Formula & Functional & log10 of the free hole concentration p in cm⁻³ & Common logarithm of the compensating charge per cubic centimetre & Chemical-potential supersaturation [eV] \\
\hline
Ga-doped GeSi (5% Si, [Ga] = 10^20.15 cm⁻³) grown at 650 °C & VASP (PBEsol with hybrid band edges) & 20.15 & 13.75 & -0.148 \\